Calculations on C interstitial near the interface of SiO₂ on the (0001) and (000-1) faces of 4H-SiC, model 3 (4.8 Å into the amorphous SiO2 from interface 1, the Si face, (0001), of 4H-SiC against SiO2, bonded to 1 O + 1 Si at charge +2, bonded to 1 O + 2 Si at charge -2) with DFT-r2SCAN (remark: one site in one model; shallow levels aren't counted; includes a wider rearrangement of the stack; the defect moves or rebonds away from this site; its depth differs with its charge) yield a most stable defect charge state at the valence-band edge of 4H-SiC of 2 e and a q at EF = E_CBM (4H-SiC) of 0.00 e.